Calculated properties

formula, system, functional, remark, result
clean Al(111), "C atom (in C5H5Co; bonded to H, 2 C and Co; one of 5 alike) of the adsorbed product of the step CoCp2 → Co(C5H5)* + C5H5*, coverage 0.91 per nm²", r²SCAN ΔSCF on r²SCAN+rVV10 geometries, not checked against measurements; the product may have lower forms, "core-level C 1s binding-energy shift (relative to C bonded to 4 H in gaseous CH4, after adding the adsorbate-free surface's work function) -2.05 eV; initial-state part of the C 1s shift (relative to C bonded to 4 H in gaseous CH4, after adding the adsorbate-free surface's work function) 1.79 eV; final-state (screening) part of the C 1s shift (relative to C bonded to 4 H in gaseous CH4, after adding the adsorbate-free surface's work function) -3.84 eV"
"thermal ALD of CuAl2 on Al-terminated θ-CuAl2(001) from Cu(hfac)(cod), then AlCl3, then H2", "doses: 10 Pa for 2 s then 100 Pa for 10 s then 100 Pa for 10 s, with 5 s purges, cod: 1,5-cyclooctadiene, hfac: hexafluoroacetylacetonate", a mean-field microkinetic model on rev-vdW-DF2 (worse than guessing on published processes), "this model missed its lab check; the precursor already loosens a ligand as it lands; the model has no sink for the precursor's carbon, so any that stays limits growth; saturation is unsure, as dense layers rebuild the surface; no growth of CuAl2, with solid Al2O3 favoured; that may be false, as this functional puts deposition too far uphill; not yet steady", net Al growth per cycle (300 °C) -0.033 atoms/nm²; net Cu growth per cycle (300 °C) -0.015 atoms/nm²
the reaction Al(C2H5)3* → Al(C2H5)2* + C2H5* on Al-terminated γ-TiAl(110) precovered with 8.8 Cl per nm², 1.37 nm² cell, harmonic transition-state theory on optB88-vdW//rev-vdW-DF2, "the same calculation in rev-vdW-DF2 missed its lab check on clean surfaces' barriers; the surface itself rearranges; the layer rearranges into a lower form than its reference; an adsorbed state may be short-lived; counts from the reactant's rearranged layer; the top may be too high, as its layer is in a higher form than the reactant's; the search may have missed a lower arrangement of the layer; may include a further rebuilding of the surface; the layer is metastable; may be too fast, as any rise to the separated fragments isn't counted", log10 of the forward rate constant in s⁻¹ (200 °C) 6.8; log10 of the forward rate constant in s⁻¹ (300 °C) 7.6; log10 of the forward rate constant in s⁻¹ (400 °C) 8.2
In diffusion along the Σ7 (21-30)[0001] symmetric tilt grain boundary in hcp Ru, -, PBEsol, the same calculation in r2SCAN missed its lab check, migration barrier of the pair of substitutional In and a vacancy on Ru sites (along [0001]) 2.74 eV; migration barrier of the In interstitial or interstitialcy (along [0001]) 3.46 eV
a-SiO₂ terminated by OH at an areal density of 4.1 nm⁻², "band of the bend of OH bonded to Si (mixed with the motion of the slab's own bonds; the higher in wavenumber of 2 such; one mode per cell) at the reacting site before the step O-H* + Si2Cl6 → O-Si(SiCl3)Cl2* + HCl (SiCl3 = trichlorosilyl), 1.5 nm² cell", r²SCAN+rVV10, "one small patch, and a learned potential made the glass; less sure, as it couples to atoms that were held", share of the named motion in the band 66 %
cubic BAs, "substitutional Fe on the B site, in its lowest form at each charge", DD-r²SCAN, the spin is unsure; not checked against measurements, relaxation volume (charge 0) 15.5 Å³; slope of the formation energy with tensile biaxial strain in the (001) plane (charge 0) -216 meV/%; slope of the formation energy with tensile strain under uniaxial stress along [110] (charge 0) -106 meV/%
amorphous gallium-zinc oxide (5:1 Ga:Zn), "O atom (neighbours Ga at 1.88 Å (which has 4 O), Ga at 1.90 Å (3 O), Zn at 2.03 Å (4 O), Ga at 2.21 Å (5 O); 2.71 Å from the defect) at interstitial H (charge -1; as H on metal; nearest metals Ga at 1.5 Å, Ga at 2.7 Å, Ga at 2.8 Å, Ga at 3.2 Å and Zn at 3.4 Å)", LAK ΔSCF on r²SCAN geometries, "not checked against measurements; a learned potential made the glass; usually not the lowest form at this charge; without the cell's charged background, about 0.2 eV higher per unit of positive charge", core-level O 1s binding-energy shift (relative to its element's mean in the defect-free film) 0.54 eV
Mo (bcc) sigma-5 (310)[001] symmetric tilt boundary containing V, "substituting for Mo 2.1 Å from the boundary plane, one solute atom per 0.78 nm²", r2SCAN, this method missed its lab check, segregation energy from a substitutional site in bulk Mo (negative if bound) 0.14 eV
amorphous indium-gallium oxide (3:1 In:Ga), "O atom (bonded to 2 In and 1 Ga; 3.58 Å from the defect) at an O vacancy holding one H (charge +1; as H on metal; the missing O was bonded to 4 In; nearest metals In at 1.9 Å, In at 2.3 Å, In at 2.6 Å, In at 2.8 Å and In at 3.3 Å)", r2SCAN, "not checked against measurements; a learned potential made the glass; without the cell's charged background, about 0.2 eV higher per unit of positive charge; with the core hole its sign may differ", initial-state O 1s binding-energy shift (relative to its element's mean in the defect-free film) -0.17 eV; initial-state O 1s binding-energy shift (relative to the same atom without the defect) 0.14 eV
short-circuited TiN(111)/Hf₀.₅Zr₀.₅O₂(001)/TiN(111) capacitor with a polar Pca2_1 film and Ti-terminated electrodes, "8 cation planes thick, ordered alloy, rock-salt TiN strained to fit the film, abrupt single-domain model, polarization counted from cubic fluorite, with Al in place of the metal of the electrode's first plane at its top interface, at the bottom electrode", RPBE on r²SCAN+rVV10 geometries, the same calculation in r2SCAN+rVV10 missed its lab check; electrons in the film probably pin an interface's barrier; includes any change in the interface's bonding, change in the electron barrier on polarization switching (pointing away from the electrode minus toward it) 0.56 eV
amorphous Ga-Zn oxide (Ga:Zn = 1:5), "O atom (bonded to 2 Ga and 2 Zn; 3.13 Å from the defect) at interstitial H (charge -1; as H on metal; nearest metals Zn at 1.6 Å, Ga at 2.6 Å, Zn at 2.7 Å, Zn at 3.0 Å and Ga at 3.0 Å)", LAK on r²SCAN geometries, such values missed their lab check; a learned potential made the glass; usually not the lowest form at this charge; includes a lasting rearrangement of the glass, quadrupole coupling C_Q of ¹⁷O -1.92 MHz
clean Ta(110), "C atom (in C14H17Ru; bonded to H and 2 C, and to 3 Ta of the surface) of reacted Ru(EtCp)2 (split into C14H17Ru (on Ta) and H (on Ta)), coverage 0.81 per nm²", r²SCAN ΔSCF on r²SCAN+rVV10 geometries, not checked against measurements; other products may be lower, "core-level C 1s binding-energy shift (relative to C bonded to H, 2 C and Ru in gaseous Ru(EtCp)2, the higher in binding energy of 2 such, after adding the adsorbate-free surface's work function) -0.46 eV; initial-state part of the C 1s shift (relative to C bonded to H, 2 C and Ru in gaseous Ru(EtCp)2, the higher in binding energy of 2 such, after adding the adsorbate-free surface's work function) 2.24 eV; final-state (screening) part of the C 1s shift (relative to C bonded to H, 2 C and Ru in gaseous Ru(EtCp)2, the higher in binding energy of 2 such, after adding the adsorbate-free surface's work function) -2.70 eV"